Calculated properties

formula & symmetry & theory & remark & total magnetic moment per atom [Bohr magnetons per atom] \\
\hline
La3Ni2O6 & I4/mmm & DFT-r2SCAN & the magnetic order is undecided & 0.10 \\
Rb2Te & I41/amd & r2SCAN+rVV10 & - & 0.00 \\
KVWCl6 & P1 & r2SCAN+U+rVV10 & - & 0.00 \\
orthorhombic ordered Cd$_{0.5}$Zn$_{0.5}$S & No. 26 & r2SCANh & - & 0.00 \\
monoclinic Mn$_3$Cu$_2$Na$_2$O$_{10}$ & No. 12 & r2SCAN+U & the magnetic order is undecided & 0.29 \\
orthorhombic Co$_2$H & No. 58 & DFT-PBE & - & 0.99 \\
monoclinic LaAsSe & No. 11 & r2SCAN+rVV10 & - & 0.00 \\
TlPtF3 & Pm-3m & DFT-r2SCAN & - & 0.00 \\
monoclinic TiLu$_2$O$_5$ & No. 12 & DFT-r2SCAN & - & 0.00 \\
HeLiBr & P63mc & r2SCAN+rVV10 & - & 0.00 \\
NaZn$_4$AsP$_2$ & R$\bar{3}$m & r2SCANh & - & 0.00 \\
triclinic OsIrLi$_4$O$_7$ & No. 1 & DFT-r2SCAN & - & 0.08 \\
orthorhombic ScCuBaTeS$_2$ & No. 63 & DFT-r2SCAN & - & 0.00 \\
orthorhombic ZnCoGe & No. 64 & DFT-r2SCAN & - & 0.00 \\
monoclinic Y$_3$LaS$_6$ & No. 11 & DFT-HSE06 & - & 0.00 \\
ZrTi2O3 & P-62m & DFT-PBE & - & 0.00 \\